Simulation summary

1. ordered Zn0.2Cd0.2Hg0.6S0.2Te0.8 [Cm]: HISS+SOC hole effective mass (harmonic mean over directions) 0.119 m0
2. Zr4NiCu [Cmmm]: MACE-MPA-0 (machine-learned potential) bulk modulus K 116 GPa